optB86b-vdW on r2SCAN geometries gives Ru on Co's site in CoSi2 (Fm-3m) (rich limits set by the pure elements or spontaneous vacancies, ignoring other compounds) (remark: not checked against measurements) a solution energy (Co-rich, Ru from bulk Ru) of 0.93 eV and a solution energy (Si-rich, Ru from bulk Ru) of -0.41 eV. RPBE gives a threefold-coordinated Ge with two Si and one Ge neighbours and an unpaired dangling bond, near SiO₂ on relaxed Si₀.₅Ge₀.₅(001) (0.5 Å into the Si0.5Ge0.5 from interface 2, total charge 0, reaction: Ge• + H2 → Ge-H + H) (remark: one path at one site in one model; the released atom ends up bonded, not free; more than one step, with one saddle converged; the same calculation in HSE06 missed its lab check) a forward barrier of 1.75 eV. RPBE on rescaled r2SCAN geometries gives a free-standing 0.79 nm diameter [110] nanowire of Mo (Im-3m) (14 atoms per repeat, 300 K, current along the wire) (remark: not checked against measurements) a ballistic conductance (Fermi level shifted by -0.2 eV) of 7.17 G₀, a ballistic conductance (Fermi level shifted by -0.1 eV) of 5.62 G₀, a ballistic conductance (Fermi level shifted by +0.1 eV) of 7.61 G₀ and a ballistic conductance (Fermi level shifted by +0.2 eV) of 6.75 G₀. DFT-HSE06 predicts that Ag on the Ge site in rutile germanium(IV) oxide (global-minimum configuration found for each charge state) (remark: the supercell may bias an open shell's anisotropy; not checked against measurements) has a transition level above the valence band top at a hydrostatic volume change of -1.5% (+1/0) of 0.915 eV, a transition level above the valence band top at a hydrostatic volume change of +1.5% (+1/0) of 0.783 eV, a transition level above the valence band top at -2% biaxial strain in the (001) plane (+1/0) of 1.073 eV, a transition level above the valence band top at +2% biaxial strain in the (001) plane (+1/0) of 0.673 eV, a transition level above the valence band top at -1% strain under uniaxial stress along [100] (+1/0) of 0.881 eV and a transition level above the valence band top at +1% strain under uniaxial stress along [100] (+1/0) of 0.825 eV. ωB97M-V//ωB97X-D3(BJ) gives the gas-phase ion-pair formation e⁻ + Se(OMe)2 → Se(OMe)⁻ + OCH3⁺ (rearranged) + e⁻ (remark: not checked against measurements) a thermochemical threshold energy at 0 K of 7.73 eV. CCSD(T)//ωB97X-D3(BJ) gives the gas-phase dissociative electron attachment e⁻ + HfCpH3 → HfH3 + Cp⁻ (remark: not checked against measurements) a thermochemical threshold energy at 0 K of 3.21 eV. r2SCAN+rVV10 predicts that the band of the Ge-Si stretch of SiH3 bonded to Ge (mixed with the motion of the slab's own bonds; one mode per cell) at the reacting site after the step SiH4(g) → SiH3* + H* (at two bonded surface atoms (bare Ge and bare Ge)) on otherwise hydrogen-covered silicon (110) face (A_cell = 1.3 nm²) (remark: not checked against measurements; this method's intensities are noisy on Si and Ge, and weak ones by twofold or more; the product may have lower forms) has an infrared intensity (per cell, field normal to the surface) of 0.0 km/mol. PBE0-D3(BJ)//ωB97X-D3(BJ) gives gaseous Ni(CO)2(py) (name: dicarbonyl(pyridine)nickel) (remark: not checked against measurements; the double hybrid and the other functionals disagree) a vertical ionization energy of 6.81 eV and an adiabatic ionization energy of 6.26 eV. CCSD(T)//ωB97X-D3(BJ) predicts that the reaction P(O)H₂(g) + e⁻ → PH₂(g) + O⁻(g) (remark: not checked against measurements) has a thermochemical threshold energy at 0 K of 3.17 eV. RPBE//rev-vdW-DF2 predicts that O-precovered Ru(0001) (11.8 O per nm²) with adsorbed CHCHC (lateral cell area: 1.02 nm²) (remark: the same calculation in rev-vdW-DF2 missed its lab check on clean surfaces; the layer rearranges into a higher form than its reference, and a lower one may exist) has a formation energy (against CH4(g) and H2(g)) of 5.73 eV and a change in adsorption energy from the clean surface (positive if weaker) of 2.04 eV. HSE06 ΔSCF on r2SCAN geometries predicts that a vacancy of B in h-BN (P63/mmc) (at the measured lattice, charge -3, atom: B with 3 N at 1.39 to 1.48 Å, 3.4 Å from the defect) (remark: such values missed their lab check, which had only other elements) has a core-level B 1s binding-energy shift (relative to the perfect crystal) of -2.90 eV. DFT-r2SCAN predicts that S substituting for Si at the coincidence interface of Pnma NiSi(010) with Ta-terminated WC-type TaN(0001) (one solute atom per 1.42 nm², with TaN strained 3.5% and -3% to fit a 5:19 surface-cell match at 7.4° rotation) (remark: this method missed its lab check; an idealized interface, with no sites tried inside the TaN; the fracture surfaces are metastable; the host has moments that may be an artifact; the conductor would break within itself first) has a Rice-Wang change in the work of separation per solute atom (negative if embrittling) (solute on the NiSi fracture surface) of -1.85 eV and a change in the work of separation per area (solute on the NiSi fracture surface) of -0.21 J/m². RPBE//r2SCAN+rVV10 predicts that the removal of one surface atom as H2O(g) on initially uncovered monoclinic-phase HfO₂ (1̄11) facet following adsorption of 10.7 HF per square nanometre (A = 1.31 nm² per surface cell) (remark: not checked against measurements; a rebuilt layer, which a real surface needn't reach; an upper bound) has a removal energy (at the easiest site found, with any ligands taken from the surface) of 0.14 eV. DD-r2SCAN predicts that As on the Si site in beta-trisilicon tetranitride (overall spin moment 0 μB when the defect charge is -1, 1 μB when it is -2) (remark: it has rearranged away from the named sites; one charge is never the lowest (negative U); such values missed their lab check) has a vertical photoionization energy (electron release from charge -2) of 3.28 eV and a vertical emission energy if radiative (hole capture at charge -2) of 3.67 eV. r2SCAN+rVV10 on rescaled rev-vdW-DF2 geometries gives outward diffusion of N at the Si-terminated MnP-type RhSi(011) surface (axes b < a < c, 1.3 N atoms/nm², from its most stable site up to 2.15 Å deep to that on the surface) (remark: not checked against measurements) an overall barrier (without zero-point energy) of 0.67 eV. DFT-r2SCAN gives a Zn atom (bonded to 5 O; to 4 O without the defect; 3.22 Å from the defect) at an O vacancy (charge 0; the missing O was bonded to 3 In and 1 Ga; nearest metals In at 1.5 Å, In at 1.9 Å, Ga at 2.4 Å, In at 2.8 Å and Zn at 3.2 Å) in amorphous multicomponent oxide with In, Ga and Zn cations in a mole ratio of 2:1:1 (remark: such values missed their lab check; a learned potential made the glass; includes a lasting rearrangement of the glass) a quadrupole coupling C_Q of ⁶⁷Zn of 18.4 MHz and a field-gradient asymmetry η of 0.70. transition-state theory on r2SCAN+rVV10 gives the reaction Si-O + NH3 → Si-NH2 + H-O of one molecule with one Si-O bond in fluorosilicate glass (SiOF) with 7% F (modelled as Si36F8O68) (at one 1.62 Å bond picked as typical, with the attacked Si bonded to 4 O, and the leaving O to 2 Si at an angle of 142° to the bond) (remark: not checked against measurements; the glass is a bond-switching model; other bonds change too; includes the molecule's move from another atom, where it may react more easily; no tunnelling or back reaction) a log10 of the prefactor in s⁻¹ (including the zero-point term, 25 °C) of 14.5, a log10 of the rate constant in s⁻¹ (once the molecule is beside the bond, 400 °C) of 0.1, a log10 of the prefactor in s⁻¹ (including the zero-point term, 400 °C) of 13.6, a log10 of the rate constant in s⁻¹ (once the molecule is beside the bond, 900 °C) of 5.6 and a log10 of the prefactor in s⁻¹ (including the zero-point term, 900 °C) of 13.3. r2SCAN-D4/SMD//B3LYP-D4 with no outer waters and a literature proton hydration energy predicts that the loss of H⁺ from [NbO(O₂)(OH)₂(H₂O)₂]⁻ to give [NbO(O₂)(OH)₃(H₂O)]²⁻ in aqueous solution (ligand, in any protonation state: peroxide) (remark: the same calculation in ωB97M-V/SMD missed its lab check; the method's mean absolute error on like measurements is 4.0 log units) has a pKa at 25 °C of 12.4. r2SCAN + Boltzmann transport with a constant mean free path predicts that GaNiZr (No. 189) (after r2SCAN structural relaxation) (remark: not checked against measurements) has a transverse orbital magnetoresistance Δρ/ρ (averaged over three axes, with field times mean free path at 100 T nm) of 0.56 %, a transverse orbital magnetoresistance Δρ/ρ (averaged over three axes, with field times mean free path at 1000 T nm) of 34 %, a longitudinal orbital magnetoresistance Δρ/ρ (averaged over three axes, with field times mean free path at 100 T nm) of 0.33 % and a longitudinal orbital magnetoresistance Δρ/ρ (averaged over three axes, with field times mean free path at 1000 T nm) of 19 %. DFT (LDA) gives rock salt-type Al₀.₇₅Sc₀.₂₅N:Ga (16.7% of cations) (unstressed, disorder represented by a single Al₂₈Sc₁₂Ga₈N₄₈ quasirandom cell) a lattice constant a of 4.164 Å. r2SCAN+rVV10//rev-vdW-DF2 gives cod adsorbed on Ir(211) (cod: 1,5-cyclooctadiene) (remark: the same calculation in rev-vdW-DF2 missed its lab check on binding energies) a harmonic free energy of adsorption at 10 Pa (200 °C) of -2.34 eV, a harmonic free energy of adsorption at 10 Pa (300 °C) of -2.04 eV and a harmonic free energy of adsorption at 10 Pa (400 °C) of -1.75 eV. rev-vdW-DF2 predicts that the reaction CH2CCH* → CH2C* + CH* on Al/Sc-terminated Al3Sc(111) (remark: not checked against measurements) has a reaction energy (each species adsorbed separately) of 0.32 eV. HSE06 on r2SCAN+rVV10 geometries predicts that a 180° domain wall on the (010) plane of Pca2_1 Zr₀.₉₂₉Ti₀.₀₇₁O₂ (inverted tetragonal order, polar layers lined up across the wall, wall region of Pbca type, single disorder realization, 168 sites) (remark: not checked against measurements) has a wall energy of 11 mJ/m² and a mean barrier for the wall to move one step, held flat (with oxygen crossing the cation plane) of 226 mJ/m². DFT-HSE06 gives V_O in a-In-Ga-O (In:Ga = 3:1) (average over samples) (remark: a learned potential made the glass; not checked against measurements) a long-range migration barrier from the deepest site (charge +2) of 1.44 eV. DFT-HSE06 predicts that O on an outer site of N in free-standing monolayer WSi2N4 (remark: one charge is never the lowest in HSE06 (negative U); such values missed their lab check) has a transition level above valence band (+1/0) of 2.11 eV, a transition level below conduction band (+1/0) of 0.52 eV, a transition level relative to the vacuum level (+1/0) of -3.37 eV, a transition level above valence band (0/-1) of 1.83 eV, a transition level below conduction band (0/-1) of 0.81 eV and a transition level relative to the vacuum level (0/-1) of -3.65 eV. r2SCAN+rVV10 predicts that Zn on Au(111) in pseudomorphic registry (3 ML thick) has a work function of 4.54 eV, a shortest distance from the first layer to substrate Au of 2.68 Å, a Bader charge per atom of the first layer of 0.26 e and a magnitude of the top layer's Hirshfeld spin moment per atom of 0.00 μB. r2SCAN on HSE06 geometries gives La on Hf's site in HfZrO4 (Pc) (polar orthorhombic phase, Hf and Zr in alternate (001) planes, charge +1, spin 1, about C1 symmetry, nucleus: O with 2 Hf at 2.14 to 2.20 Å, 1 Zr at 2.28 Å and 1 O at 2.31 Å, with the most spin) (remark: a lower, rearranged state exists; the defect's images may have set the spin's place; in a test radical the isotropic part was over 25% off the all-electron value) an isotropic ¹⁷O hyperfine coupling a of -41.0 MHz and an axial ¹⁷O hyperfine coupling b (A∥ = a + 2b) of -43.4 MHz. r2SCAN+rVV10 predicts that the reaction Ru(EtCp)2 → C14H17Ru* + H* (by C-H scission, on the surface's metal atoms; Ru(EtCp)2 = bis(ethylcyclopentadienyl)ruthenium) at a full inhibitor layer of hexamethyldisilazane (bound by SiMe3(NHSiMe3) → Si2C6H18N* + ½ H2; 1.7 per nm²) on bare TiN(100) surface (slab cell with a surface area of 1.78 nm²) (remark: its electronic state is in doubt) has a Bader charge of the reacting Ti atom at the transition state of 1.87 e, a Bader charge of the reacting C atom at the transition state of -0.35 e and a Bader charge of the reacting H atom at the transition state of -0.21 e. HSE06 on r2SCAN geometries gives LiTaO₃ (lithium metatantalate) (No. 161) (LiNbO₃-type crystal, [01̄11] shear loading on (011̄2), cell otherwise free to relax) (remark: the same calculation in r2SCAN missed its lab check) an ideal shear strength (estimated at r2SCAN's peak strain) of 13.1 GPa. RPBE//rev-vdW-DF2 gives the MoSi₂(101̄1) surface reaction CH₃Cl* → CH₃* + Cl* (hexagonal crystal structure, Si-terminated slab) (remark: not checked against measurements) a reaction energy (each species adsorbed separately) of -1.55 eV. r2SCAN+rVV10 gives antipolar orthorhombic (Pbca) HfO₂ doped with 3.12 cat.% Si (unstressed, disorder represented by a single Hf₃₁SiO₆₄ quasirandom cell) (remark: not checked against measurements) a shortest edge of the pseudocubic cell of 4.980 Å, a middle edge of the pseudocubic cell of 5.045 Å and a longest edge of the pseudocubic cell of 5.203 Å. RPBE//rev-vdW-DF2 predicts that the step in which adsorbed Al(C₂H₅)₃Cl and adsorbed TaCl₄ react to give adsorbed Al(C₂H₅)₂Cl and adsorbed Ta(C₂H₅)Cl₄ on Al-terminated Al₃Ta(110) (remark: this method puts whole depositions too far uphill; the program warned about an electronic state) has a reaction energy (each species adsorbed separately) of 0.56 eV.